Computed values

| Crystal | Symmetry | System | Method | Remark | Result |
|---|---|---|---|---|---|
| Al3InPAs3 | No. 38 | neutral vacant As site (Va_As) (next to 3 Al and 1 In), 32-atom host supercell | PBEsol | - | mean radial displacement of the defect's first coordination shell (positive outward) -0.228 angstrom; greatest distance moved by any host atom 0.826 angstrom |
| CdSnSb2 | No. 160 | (11-20) facet, film 4.6 angstroms in thickness | r2SCAN | doubtful: it includes the strain energy of another functional's geometry | γ_surf 0.3 J/m² |